Simulation summary

At the HSE06 level, Ga6AlP6Sb in R3m shows a calculated band-gap energy of 0.6 eV.